First-principles data

BaNa2Si4 in Ima2; SevenNet-0+D3(BJ) (machine-learned potential); E_f -0.2 eV/atom
ordered ZnS0.625Se0.375 in P3m1; MACE-MPA-0 (machine-learned potential); E_f -0.8 eV/atom
wurtzite AlP in P63mc; PBEsol; E_f -0.6 eV/atom; vs experimental value: AlP (cubic, F-43m): formation enthalpy = -164.4 kJ/mol, or -0.8519 eV/atom (298 K)
GaAl5Sb5As in Pm; PBEsol; E_f -0.1 eV/atom
In2AlSb3 in I-4m2; PBEsol; E_f -0.1 eV/atom
GaAl5N6 in P31m; PBEsol; E_f -1.3 eV/atom
TaInSrBaO6 in I4/mmm; MACE-MPA-0 (machine-learned potential); E_f -2.8 eV/atom
ordered Ga0.5Al0.5Sb0.5P0.5 in Cm; PBE (remark: doubtful: it includes the strain energy of another functional's geometry); E_f -0.3 eV/atom
ordered InSe0.5S0.5 in P3m1; PBE+D3(BJ); E_f -0.5 eV/atom
Ge3BrI5 in P3m1; r2SCAN (remark: doubtful: it includes the strain energy of another functional's geometry); E_f -0.5 eV/atom
TaNSe in P21/c; PET-OMat-S (machine-learned potential); E_f -0.7 eV/atom
Sn2Ge4Te3Se3 in Cm; r2SCAN (remark: doubtful: it includes the strain energy of another functional's geometry); E_f -0.1 eV/atom
CaB6 in Pm-3m; rSCAN (remark: doubtful: it includes the strain energy of another functional's geometry); E_f -0.5 eV/atom; vs experimental value: formation enthalpy = -28.6 kcal/mol (298 K)
GeSb2Te4 in R3m; rev-vdW-DF2; E_f -0.1 eV/atom; vs experimental value: GeSb2Te4 (layered tetradymite-like, R-3m): formation enthalpy = -79.14 kJ/mol, or -0.1172 eV/atom (298 K, silver-saturated, extrapolated from 455-505 K, EMF of galvanic cells)
NiIr2RuSi8 in Pmmm; PET-OMat-S (machine-learned potential); E_f -0.4 eV/atom
In4AsP2N in P-42m; LDA; E_f -0.1 eV/atom
3R-GaSe, freestanding sheet, 1-layer; LDA; E_f -0.5 eV/atom
ordered Sc0.8In0.2N in R-3m; PBEsol; E_f -1.6 eV/atom
Li4C2S5O in P1; PBEsol; E_f -0.7 eV/atom
TiSiC2 in P3m1; PET-OMat-S (machine-learned potential); E_f -0.1 eV/atom
ordered CoGe0.4Si0.6 in C2/m; r2SCAN (remark: doubtful: it includes the strain energy of another functional's geometry); E_f -0.1 eV/atom
ordered ScGe2Ta0.5Nb0.5O8 in C2; SevenNet-l3i5+D3(BJ) (machine-learned potential); E_f -2.4 eV/atom
Bi4AsTeSe3Br in Cm; PET-OMat-S+D3(BJ) (machine-learned potential); E_f -0.3 eV/atom
IrTe2 in C2/m; optB88-vdW; E_f -0.1 eV/atom